Simulation summary

Task: estimate the HSE06 result for In$_4$SiCS$_2$ (I$\bar{4}$2m, tetragonal).
Answer: density 4.931 g/cm³, mean distance to the nearest neighbour 2.345 Å, lattice constant a 5.801 Å, lattice constant c 11.28 Å, mean distance from C to its 4 nearest neighbours 2.189 Å and mean distance from Si to its 4 nearest neighbours 2.553 Å